Compound; System; Functional; Remark; Result
6-atom Mg cluster adsorbed on Si(111) whose top Si atoms each carry one CH3; lowest flat-lying form; r²SCAN+rVV10; -; "smallest Mg-Mg separation within the cluster 3.17 Å; nearest-neighbor distance to a surface H atom 3.26 Å; q_B(cluster) 0.22 e; Hirshfeld net spin population N↑ − N↓ of the cluster 0.0 μB; cluster adhesion energy referenced to the unrelaxed gas-phase cluster in its supported shape (positive means bound) 0.92 eV"
zinc-blende SiC (3C, F-43m) with 3.7% In substitution on the C sublattice (1.8×10²¹ dopants/cm³); periodic array of neutral dopants, at the undoped r2SCAN lattice, no spin-orbit coupling; HSE06 on r²SCAN geometries; "not checked against measurements; dopant states pin the Fermi level, so the carrier count is an estimate"; "calculated mean energy of the lowest majority-spin In p level in the gap (above the valence band edge) 0.660 eV; calculated bottom of the lowest majority-spin In p level in the gap (above the valence band edge) 0.610 eV; calculated top of the lowest majority-spin In p level in the gap (above the valence band edge) 0.69 eV"